Calculated properties

Formula	Case	Method	Remark	²H quadrupole coupling C_Q (eQV_zz/h) [MHz]	η_Q
a-InZnO (In:Zn = 1:5)	H atom (neighbours Zn at 1.57 Å (which has 3 O), Zn at 1.70 Å (3 O); nearest O at 2.44 and 2.47 Å) at an O vacancy with one H 2.2 Å away (charge -1; as H on metal; the missing O was bonded to 4 Zn; the metals nearest to the vacant site are Zn at 1.6 Å, Zn at 1.6 Å, Zn at 1.9 Å, Zn at 2.3 Å and Zn at 3.4 Å)	r2SCAN	such values missed their lab check, which had only other elements; a learned potential made the glass; it may ionize in a larger cell; metals trap two of the electrons, and in HSE06 such forms are almost never as stable as charge +1	0.065	0.48
amorphous indium gallium zinc oxide with an atomic ratio of In:Ga:Zn = 1:3:2	H atom (neighbours Zn at 1.76 Å (which has 3 O), Zn at 1.80 Å (3 O), Ga at 2.15 Å (5 O); nearest O at 2.70 and 2.73 Å) at an O vacancy holding two H (charge +2; as one H on metal and a hydroxyl; the missing O was bonded to 1 Ga and 3 Zn; nearest metals Zn at 1.8 Å, Zn at 1.9 Å, Ga at 2.2 Å, Zn at 2.9 Å and Ga at 3.3 Å)	r2SCAN	such values missed their lab check, which had only other elements; a learned potential made the glass	-0.037	0.21
amorphous Ga-Zn oxide (Ga:Zn = 1:2)	H atom (of a hydroxyl; nearest O at 1.033 and 1.46 Å; its O has Ga at 1.99 Å (which has 3 O), Zn at 2.01 Å (4 O), Zn at 2.08 Å (4 O)) at interstitial H (charge -1; as a hydroxyl; nearest metals Ga at 2.4 Å, Zn at 2.5 Å, Zn at 2.5 Å, Zn at 2.7 Å and Zn at 2.7 Å)	LAK on r²SCAN geometries	such values missed their lab check, which had only other elements; a learned potential made the glass; metals trap two of the electrons, and in HSE06 such forms are almost never as stable as charge +1; includes a lasting rearrangement of the glass	0.125	0.10
amorphous indium gallium zinc oxide with an atomic ratio of In:Ga:Zn = 1:1:2	H atom (neighbours Ga at 1.61 Å (which has 3 O), Zn at 1.87 Å (3 O); nearest O at 2.77 and 2.78 Å) at an O vacancy holding two H (charge 0; as two H on metals; the missing O was bonded to 1 Ga and 2 Zn; nearest metals Ga at 1.9 Å, Zn at 1.9 Å, Zn at 2.1 Å, Zn at 3.1 Å and Ga at 3.3 Å)	LAK on r²SCAN geometries	such values missed their lab check, which had only other elements; a learned potential made the glass	0.078	0.14